Fe<sub>2</sub>RhCo<sub>2</sub>NiGa<sub>2</sub> in P-4m2 was studied in r2SCAN, where its near-Fermi-level density of states (DOS, window half-width ≈ 0.2 eV) equals 0.338 states/eV per atom, its spin polarization near E<sub>F</sub> equals -12.57 %, its G<sub>H</sub> equals 89.81 GPa, its Young's modulus (Voigt–Reuss–Hill average) equals 233.0 GPa, its elastic constant C<sub>11</sub> equals 344.3 GPa and its elastic constant C<sub>12</sub> equals 71.10 GPa.